Simulation summary

* wurtzite Al0.67Sc0.33N with Ti on 4.17% of the cation sites and C on 4.17% of the anion sites, 0 GPa, Al30Sc16Ti2C2N46 quasirandom supercell, single configuration: r2SCAN+rVV10 (remark: not checked against measurements) unit-cell edge length a 3.284 angstrom, c-axis lattice constant 4.965 angstrom
* the Σ99 (557)[1-10] symmetric tilt grain boundary in rock-salt TiN: r²SCAN (remark: not checked against measurements) work of separation, W_sep 3.78 J m⁻²
* reaction of HF with Ge(OH)2F–OSiH3 (model compound for oxidized SiGe) that cleaves the Ge–O linkage in aqueous solution, associative attack at 1 molar etchant, with 3 more water molecules included explicitly: LC-ωPBE-D3(BJ)/SMD//B3LYP-D4 (remark: this method missed its lab check) ΔG for forming the fourth intermediate, an adduct, from the isolated reactants at 25 °C 32.4 kJ/mol, free energy of TS5 (Ge-O bond breaking) at 25 °C with respect to the separated reactants 35.6 kJ/mol, ΔG(separated reactants → product complex) at 25 °C 16.4 kJ/mol
* gaseous ZnEtBr, name: bromo(ethyl)zinc: PBE0-D3(BJ)//ωB97X-D3(BJ) (remark: not checked against measurements) adiabatic IE 9.24 eV, EA_adiab 0.33 eV, first VDE of the corresponding monoanion 1.33 eV
* BuOH adsorbed on amorphous SiO2 with 2.1 OSiMe3 and 2.1 OH per nm², coverage 0.69 per nm², intact: RPBE-D3//r2SCAN+rVV10 (remark: not checked against measurements; distant slab atoms move, so it may depend on the cell's size; one small patch, and a learned potential made the glass; the surface is metastable, as it has a lower form) Ead (negative values indicate attraction to the surface) -0.82 eV
* gas-phase ion-pair formation e⁻ + AlMe(nPr) → AlMe⁺ + nPr⁻ + e⁻: PBE0-D3(BJ)//ωB97X-D3(BJ) (remark: not checked against measurements) thermodynamic threshold energy at 0 K 9.56 eV
* the gas-phase dissociative ionization e⁻ + ZrCl4(OMe2) → ZrCl3(OMe2) + Cl⁺ + 2 e⁻: B2GP-PLYP-D3(BJ)//ωB97X-D3(BJ) (remark: not checked against measurements) thermodynamic threshold energy at 0 K 17.67 eV
* crystalline InAs (F-43m) containing 6.25 Sn_In impurities per hundred In sites (1.1×10²¹ cm⁻³), without spin-orbit coupling, r2SCAN+rVV10 cell size and shape kept as before doping, periodically spaced neutral dopants: TASK on r2SCAN geometries (remark: not checked against measurements; the sampled k-points may miss some valleys) EF − EC (undoped host with the same number of electrons in jellium) 1.399 eV
* monoclinic Ga2O3, V_Ga, charge -1, spin 1, on the Ga site with 4 O at a mean 1.84 Å, about C2h symmetry, nucleus: O with 4 Ga at 1.88 to 2.10 Å, 2.74 Å from the atom with the most spin, mean of 4 alike: HSE06 p-orbital spin population in the atom's PAW sphere 0.022 electrons
* H3O⁺-assisted hydrolysis of Si(OSiH3)F2–OSiH3 (a cluster mimicking SiO2) at the Si–O bond in water, associative attack at 1 molar etchant, with 3 more water molecules included explicitly: ωB97M-V/SMD//B3LYP-D4 (remark: this method missed its lab check; probably too high, as the hydronium must stay beside the bond) gas-phase electronic energy component of the Gibbs free energy of activation at 25 °C 38.5 kJ/mol, continuum solvation component of the Gibbs free energy barrier at 25 °C -28.3 kJ/mol, ZPE contribution to ΔG‡ at 25 °C 4.2 kJ/mol, thermal enthalpy term ΔH‡_therm of the Gibbs energy of activation at 25 °C -6.8 kJ/mol, −TΔS contribution to ΔG‡ at 25 °C 71.6 kJ/mol
* clean InP (110), reaction Te (adatom) + P (top layer) → Te (top layer) + P (adatom) (an adatom's exchange into the top layer), periodic surface cell, 1.47 nm²: r2SCAN+rVV10 (remark: not checked against measurements) ΔrE 0.61 eV, ΔEr to the product at the lowest-energy site found 0.47 eV
* AlMe3 adsorbed on fluorinated wurtzite ZnO(0001), with 5.6 bridging F per nm², molecular adsorption, coverage 0.92 nm⁻²: HSE06-D3//r2SCAN+rVV10 (remark: not checked against measurements; the slab has an unscreened polarization field; counts from the monomer, though the vapour can be largely dimers; at best metastable, as a reacted form is lower in r2SCAN+rVV10; a bond of the surface opens) Ead (negative values indicate attraction to the surface) -1.95 eV
* periodic bulk crystal of SnF4 [I4/mmm], etch reaction SnF4(s) + 4 CH4(g) → Sn(CH3)4(g) + 4 HF(g): HSE06-D3(BJ)//r2SCAN+rVV10 (remark: only r2SCAN+rVV10 has a lab check's verdict) energy change of the overall reaction per etched atom 4.45 eV
* Pt on Au(111) in pseudomorphic registry: RPBE (remark: the same calculation in r2SCAN+rVV10 missed its lab check on wetting) per-atom energy of deposited monolayer 1 relative to the unstrained bulk metal (negative if the film wets the substrate) 0.47 eV, film growth energy per atom for monolayer 2, referenced to the relaxed bulk metal 0.23 eV, film growth energy per atom for monolayer 3, referenced to the relaxed bulk metal 0.02 eV, areal energy cost of depositing the first monolayer from the bulk metal (negative if favorable) 0.98 J m⁻², binding energy per atom of the first monolayer relative to free atoms (positive = bound) 4.36 eV, energy per atom to bury the first monolayer beneath the top substrate layer -0.30 eV
* gas-phase reaction Ru(hfac)2 → Ru(hfac) + hfac, hfac: hexafluoroacetylacetonato: PBE0-D3(BJ) d(Ru-O) to the leaving ligand in the reactant 1.999 angstrom, overall Wiberg-Mayer bond order between the leaving ligand and the rest of the complex 0.89, Q_Bader(L), L = leaving ligand, reactant geometry -0.67 e, non-ZPE-corrected dissociation energy to fragments in their unrelaxed geometries 511 kJ/mol
* 2×1-reconstructed clean Ge(001), reaction Bi (adatom) + Ge (top layer) → Bi (top layer) + Ge (adatom) (an adatom's exchange into the top layer), periodic surface cell, 2.56 nm²: transition-state theory on RPBE//r2SCAN+rVV10 (remark: not checked against measurements) log10 of the rate constant in s⁻¹ at 300 °C 6.4, log10 of the rate constant in s⁻¹ at 400 °C 7.4, log10 of the rate constant in s⁻¹ at 500 °C 8.1
* pristine Ru(0001), reaction RuCp2 → C10H9Ru* + H* (by C-H scission; RuCp2 = bis(cyclopentadienyl)ruthenium) at a full inhibitor layer of acetylacetone (enol) (bound by Hacac → C5H7O2* + ½ H2; 2.5 per nm²), less one molecule per cell,, 10 Pa gas pressure, 1.57 nm² cell: transition-state theory on optB88-vdW//r2SCAN+rVV10 (remark: not checked against measurements; assumes that the H is carried off; with estimated vibrations) log10 of the net rate per site in s⁻¹ at 150 °C, ignoring competing reactions 4.2, log10 of the net rate per site in s⁻¹ at 250 °C, ignoring competing reactions 3.9, log10 of the net rate per site in s⁻¹ at 350 °C, ignoring competing reactions 3.4
* amorphous InGaZnO4 with 6.9 OH per nm², etch step *Zn + *OH + HI(g) → *Zn-I + H2O(g) (HI turning OH into H2O, with its I going to Zn), 1.16 nm² cell: r2SCAN+rVV10 (remark: one patch of a glass that a learned potential made; the surface is metastable, as it has a lower form) change in zero-point energy on adsorption, before reaction 0.04 eV, change in zero-point energy from the separated reactants to the separated products 0.08 eV
* gas-phase reaction In(NEt2) → InH + EtN=CHMe: r2SCAN-D4//PBE0-D3(BJ) (remark: not checked against measurements; the saddle lies below the separated products) one-step enthalpic barrier at 298 K 107.8 kJ/mol
* rhombohedral YOF [R-3m], C_Y: r2SCAN with HSE06 band edges (remark: this method missed its lab check on levels) no-phonon line energy for hole trapping by the defect in charge state -1 3.92 eV, dFC (hole capture, initial charge state -1) 2.52 eV, ⟨ħω⟩ (h⁺ capture, initial q = -1) 63 meV, classical barrier ΔEb for non-radiative hole capture in the -1 charge state 0.20 eV, full width at half maximum of the emission band at 300 K for hole capture at charge -1 1.02 eV
* gas-phase dissociative electron attachment e⁻ + MeCHO → HCO⁻ + CH3, parent molecule: acetaldehyde: B2GP-PLYP-D3(BJ)//ωB97X-D3(BJ) (remark: not checked against measurements) thermodynamic threshold energy at 0 K 3.27 eV
* the gas-phase ion-pair formation e⁻ + SbH2(SMe) → SbH(SMe)⁺ + H⁻ + e⁻: B2GP-PLYP-D3(BJ)//ωB97X-D3(BJ) (remark: not checked against measurements) thermodynamic threshold energy at 0 K 9.41 eV
* amorphous Si3N4 with 4.3 NH2 and 4.3 NH per nm², reaction N-H* + SiMe3(NHSiMe3) → N-SiMe3* + SiMe3(NH2) (SiMe3(NHSiMe3) = hexamethyldisilazane), 1.16 nm² cell: optB88-vdW//r2SCAN+rVV10 (remark: not checked against measurements; its edge-sharing tetrahedra may be unusually reactive; one patch of a glass that a learned potential made; the slab has a lower form) ΔEr for forming the adsorbed products from the non-interacting reactants -1.21 eV, ΔEr for non-interacting reactants going to non-interacting products -0.26 eV, ΔE_des (gaseous product) 0.94 eV
* the aqueous reaction NH3 + Si(OH)3(NHSiH3) → SiH3(NH2) + Si(OH)3(NH2), undissociated molecules at 1 mol/L in pure water, no explicit solvent: LC-ωPBE-D3(BJ)/SMD//B3LYP-D4 (remark: checked against only a few measurements) reaction Gibbs energy ΔrG at 25 °C 7.6 kJ/mol
* amorphous mixed oxide of indium, gallium and zinc in the atomic proportions 3:1:1, In atom (with a share of the trapped electrons; neighbours O at 2.08, 2.26, 2.30 and 2.30 Å; nearest metal Zn at 2.89 Å; 1.92 Å from the defect) at an O vacancy (charge 0; the missing O was bonded to 2 In and 1 Zn; nearest metals In at 1.7 Å, Zn at 1.8 Å, In at 1.9 Å, In at 3.3 Å and Zn at 3.3 Å): HSE06 on r2SCAN geometries (remark: such values missed their lab check, which had only other elements; a learned potential made the glass; it may ionize in a larger cell; includes a lasting rearrangement of the glass) C_Q (e²qQ/h) of ¹¹⁵In -385 MHz, asymmetry parameter of the nuclear quadrupole interaction 0.53
* ordered Hf0.5Zr0.5O2 [Pc], H_i–C_O center, ferroelectric orthorhombic phase with alternating (001) planes of Hf and Zr, q = -3, at the O site neighboring 2 Hf at 2.13–2.25 Å and 2 Zr at 2.13–2.26 Å: r²SCAN average net Bader charge of 2 oxygen atoms at a distance of 3.7 Å from the defect centre -1.33 e, Bader effective charge of an individual O atom at a distance of 4.0 Å from the defect center -1.33 e
* zinc blende GaN with Er on 50% of the cation sites, stress-free, one quasi-random Ga24Er24N48 cell: r²SCAN (remark: not checked against measurements) energy difference from the wurtzite phase, E − E_wurtzite 119.9 meV per formula unit
* Sc/1H-WS2 monolayer with one upper-face S monovacancy (one Sc atom, no substrate), adsorption geometry, approach from the underside: r2SCAN+rVV10 net Bader charge of Sc 1.43 e, Hirshfeld atomic spin moment, Sc 0.83 μB, total magnetic moment 1 μB, shortest Sc-S distance 2.41 angstrom, shortest Sc-W distance 3.17 angstrom
* 3C-SiC [F-43m], Sn_Si, charge state q = 0: HSE06 (remark: from a small supercell, whose images affect the defect strongly) Sn–C distance to the 4 nearest C neighbors 2.08 angstrom, radial force constant kr between Sn and each of its 4 nearest C neighbours 13.0 eV/Å²
* Al2Ca [Fd-3m], V_Al: r²SCAN (remark: this method missed its lab check on diffusion in compounds) migration barrier 0.87 eV, activation energy for diffusion (formation + migration), stoichiometric crystal at 300 °C 2.21 eV
* alpha-Al2O3 [R-3c], N on O's site next to a vacancy of O, charge -1, C1 symmetry, local vibrational mode: the only one: PBEsol at r2SCAN's lattice (remark: its lab check passed, but had no case like this) ω_harm 915 cm^-1
* non-crystalline TiO2 with 4.1 surface OH groups per square nanometer, reaction Ti(NMe2)4 → Ti(NMe2)3* + NMe2* (Ti(NMe2)4 = tetrakis(dimethylamido)titanium), 10 Pa gas pressure, 1.46 nm² cell: transition-state theory on optB88-vdW//r2SCAN+rVV10 (remark: r2SCAN+rVV10 missed its lab check on sticking probabilities; a higher saddle may lie on the way; one patch of a glass that a learned potential made; with estimated vibrations) lg(k/s⁻¹) for the reaction starting from the adsorbed state, 250 °C 11.9